free-standing 8-cation-layer film of hexagonal P-3m1 La2O3 with (11-20) faces, Miller indices referred to a 3.9 × 3.9 × 6.1 Å cell, 2 H2O adsorbed per 41 Å² surface cell on each side
functional: PBEsol on r2SCAN+rVV10 geometries
remark: not checked against measurements
energy relative to the bulk hexagonal (P-3m1) phase and free H2O at 0 K: -14.0 meV per cation